crystal & space group & functional & result \\
\hline
monoclinic Tl$_{2}$SnPbTe$_{3}$ & Cm & HSE06 & calculated band gap 0.89 eV \\
SrCaS2 & R-3m & AM05 & elastic stiffness c13 35.68 GPa; elastic stiffness c33 94.70 GPa; elastic stiffness c44 45.18 GPa; Poisson's ratio (Hill) 0.226; longitudinal wave velocity of the polycrystalline aggregate 5.704 km/s; transverse sound velocity v$_{t}$ of the polycrystalline aggregate 3.393 km/s \\